First-principles data

(0001)-oriented α-Al<sub>2</sub>O<sub>3</sub> with its surface hydroxylated to 15.3 bridging OH per nm², surface O atom (bonded to 2 Al, and to Al of the adsorbate; level with the adsorbate-free surface's top heavy atom; one of 2 alike) beside the adsorbed product of the step O-H* + O-AlMeCl* → (O)2AlCl* + CH4 (earlier: AlMe2Cl monomer binds at O-H and loses Me as CH4), coverage = 0.73/nm2 | r²SCAN+rVV10 (remark: the product may have lower forms) | smallest bonded O–Al distance 1.80 Å | largest bond length d(O–Al) 1.89 Å | interatomic distance of the O-Al bond (substrate to adsorbate) 1.71 Å